First-principles data

Crystal & Symmetry & System & Functional & Remark & Result \\
\hline
electron-attachment-induced GeH$_3$ loss from gas-phase Zr(GeH$_3$)Cl$_3$ giving ZrCl$_3$⁻ & - & - & B2GP-PLYP-D3(BJ)//ωB97X-D3(BJ) & not checked against measurements; a ground state's spin is unsure; spin-contaminated & thermodynamic energy threshold E$_{thr}$ at 0 K 1.18 eV \\
single O$_2$ molecule in an interstitial position in amorphous 2:1 In-Zn oxide & - & site bordering a void, geometry at charge 0: spin-triplet O$_2$, both O atoms without metal bonds & r²SCAN & a learned potential made the glass; not checked against measurements, and a related check on crystals missed; one site in one model; in a larger cell the conduction band may take its electrons & trap depth E$_c$ − E$_t$ (0/-2) 0.02 eV; trap depth E$_c$ − E$_t$ (-1/-2) -0.42 eV \\
amorphous In-Ga-O with In:Ga = 3:1 & - & Ga atom (bonded to 4 O at 1.82 to 1.84 Å), non-defective cell, melt-quench realization 3 & HSE06 on r²SCAN geometries & such values missed their lab check; a learned potential made the glass & ⁷¹Ga C_Q 15.1 MHz \\
(101)-oriented α-cristobalite SiO$_2$ with a single-silanol surface concentration of 4.9 × 10¹⁴ cm⁻² & - & O atom (in C2F3O2; bonded to C; accepting an H bond from O) of the adsorbed product of the step OH* + CF3COOH → O2CCF3* + H2O, coverage 0.61 × 10¹⁴ cm⁻² & r²SCAN+rVV10 & the product may have lower forms & bonded O–C distance 1.20 Å; H-to-acceptor distance in the hydrogen bond received from oxygen 2.14 Å; vertical distance above the highest heavy atom of the adsorbate-free surface 1.1 Å \\
the aqueous equilibrium [Co(H2O)6]²⁺ + C4H4O5²⁻ ⇌ [Co(C4H4O5)(H2O)3] + 3 H2O & - & ligand, in any protonation state: L-malate & r²SCAN-D4/SMD//B3LYP-D4 with no outer waters & the same calculation in ωB97M-V/SMD missed its lab check; the method's mean absolute error on like measurements is 8.8 log units & log10 of the stability constant at 25 °C 14.0 \\
gas-phase dissociative ionization e⁻ + MoCp2(OH) → MoCp2⁺ + OH + 2 e⁻ & - & - & r²SCAN-D4//ωB97X-D3(BJ) & not checked against measurements & thermodynamic energy threshold E$_{thr}$ at 0 K 9.02 eV \\
loss of one H atom from adsorbed AlHBr$_2$ to the Al/Sc-terminated Al$_3$Sc(111) surface, leaving AlBr$_2$* and H* & - & - & harmonic transition-state theory on rev-vdW-DF2 & this method missed its lab check on barriers & log10 of the forward rate constant in s⁻¹ at 200 °C 10.7; log10 of the forward rate constant in s⁻¹ at 300 °C 11.0; log10 of the forward rate constant in s⁻¹ at 400 °C 11.2; log10 of the reverse rate coefficient in s⁻¹ per surface site at 300 °C, for unit coverages of the reacting species 9.1; log10 γ at 300 °C, γ = reaction probability per gas-surface collision 0.0 \\
gas-phase reaction Co(hfac)3 → Co(hfac)2 + hfac & - & hfac: hexafluoroacetylacetonato & a collision-limit estimate on PBE0-D3(BJ) & not checked against measurements; the functionals disagree widely & log10(k∞,max/s⁻¹) at 200 °C 4.9; log10(k∞,max/s⁻¹) at 300 °C 8.2; log10(k∞,max/s⁻¹) at 400 °C 10.6 \\
La-substituted m-phase HfO$_2$ (P21/c) with a La cation fraction of 6.25% and a compensating O-vacancy fraction of 1.56% & - & epitaxially strained to the (001) plane of the polar phase at -2% biaxial strain, in its own lowest-energy orientation, single Hf$_{30}$La$_2$O$_{63}$ SQS & HSE06 on r²SCAN+rVV10 geometries & not checked against measurements & theoretical E$_{gap}$ (counting any defect levels) 5.20 eV \\
reaction Al(CH3CH(CH2)CH3)(Cp)* → Al(CH3CH(CH2)CH3)* + (Cp)* on Al-terminated θ-CuAl2(001) & - & - & optB88-vdW//rev-vdW-DF2 & the same calculation in rev-vdW-DF2 missed its lab check; a bond is so stretched that an adsorbate may be little more than its pieces; the path may not begin at the reactant's pose; no saddle was found on the path & E$_{max}$(proposed path) − E(adsorbed reactant) 0.00 eV \\
gaseous Si(GeH3)F3 & - & name: trifluoro(germyl)silane & ωB97X-D3(BJ) & - & q$_{Hirshfeld}$(Si) 0.49 e; Hirshfeld charge on the germyl ligand 0.08 e; Hirshfeld charge per F atom -0.19 e \\
a-InGaZnO$_4$ (low density, 5.24 g/cc) & - & Ga atom (bonded to 4 O; to 5 O without the defect; 2.85 Å from the defect) at an O vacancy holding two H (charge +2; as one H on metal and a hydroxyl; the missing O was bonded to 2 In and 1 Ga; nearest metals Ga at 1.8 Å, In at 2.3 Å, In at 2.4 Å, Ga at 3.2 Å and In at 3.4 Å) & HSE06 on r²SCAN geometries & such values missed their lab check; a learned potential made the glass & ⁷¹Ga C_Q 28.3 MHz \\
gaseous MoHF2⁻ & - & anion of: difluorohydridomolybdenum & ωB97M-V//ωB97X-D3(BJ) & - & multiplicity of the most stable spin state 5 \\
the gas-phase reaction ZrCl → Zr + Cl & - & - & PBE0-D3(BJ) & spin-orbit coupling is treated only roughly; a ground state's spin is unsure & d$_{reactant}$(Zr-Cl), leaving ligand 2.345 Å; total Wiberg-Mayer bond order to the dissociating ligand 1.06; relaxed force constant of the breaking bond 207 N/m; Σq_Bader over the atoms of the leaving ligand, reactant state -0.69 e; D$_e$ to unrelaxed fragments 491 kJ mol⁻¹ \\
reaction in which OH⁻ cleaves the Zr–N bond of Zr(OH)$_3$-NH$_2$, a model fragment of an oxidised zirconium nitride surface, in an aqueous medium & - & 1 M etchant, +3 explicit H2O, hydrolytic cleavage & ωB97M-V/SMD//B3LYP-D4 & this method missed its lab check; the metal has fewer neighbors than in many solids, so may react far more easily than its film; the metal may hold too few waters; ωB97M-V's barriers on metals are below measured ones & free energy of activation ΔG$_{act}$ (25 °C, max. rise from reactants or any prior minimum) 39.9 kJ mol⁻¹; lg(k/s⁻¹) per bond from Eyring theory at 25 °C and c(etchant) = 1 mol/L 5.8 \\
beta-Ga2O3 & C2/m & atom: Ga with 6 O at 1.94 to 2.08 Å & r²SCAN ΔSCF & such values missed their lab check & Ga 2p core-level binding energy shift relative to the average over Ga sites in the perfect crystal -0.04 eV \\